DFT results

Within HSE06 on r2SCAN geometries (VASP), B substituting for C at the (0001) triple Shockley-type stacking fault, (5,3) in Zhdanov notation, in SiC (space group P63mc) (charge state -1 in 4H, measured from its bulk cubic site on whichever side of the polar fault is lower in energy, Zhdanov numbers listed towards the Si-terminated face) (remark: not checked against measurements; uncertain by about 0.01 eV from the potential step across the fault) is found to have a site energy at 0.9 Å from the fault center toward the cation face (cubic stacking) of 0.065 eV and a relative energy of the site in a cubic-stacked layer 1.6 Å from the fault centre towards the anion-terminated face of 0.161 eV.

P on As's site at the extrinsic stacking fault on (111) in GaAs (space group F-43m) (charge 0, relative to its site in the bulk) was studied in HSE06 on r2SCAN geometries (VASP) (remark: not checked against measurements), where its site energy at 1.2 Å from the fault center toward the cation face (cubic stacking) equals -0.001 eV and its segregation energy E_seg (negative if favourable) in locally hexagonal stacking, 2.0 Å from the fault centre on the anion-face side equals 0.006 eV.

Copper interstitial at a coherent twin boundary (CTB) lying on (111) in Ge (space group Fd-3m) (net charge +1, measured from its minimum-energy position in the bulk) was studied in HSE06 on r2SCAN geometries (VASP) (remark: not checked against measurements), where its relative energy of the site adjacent to 6 germanium atoms at a distance of 1.6 Å from the middle of the fault equals -0.056 eV.

A substitutional selenium atom occupying the silicon site at the (0001) stacking fault of type I3 (T2) in Si (space group P63/mmc) (charge state 0, relative to its bulk site) was studied in PBEsol on rescaled r2SCAN geometries (VASP) (remark: not checked against measurements), where its site energy at 1.2 Å from the fault center (hexagonal stacking) equals 0.089 eV and its relative energy of the site with local cubic stacking at a distance of 2.0 Å from the middle of the fault equals -0.017 eV.